| crystal | symmetry | theory | difference between the lowest direct and fundamental band gaps (E_dir − E_g) in DD-r2SCANH [eV] |
|---|---|---|---|
| MgAl2SiP4 | Pc | DD-r2SCANH | 0.16 |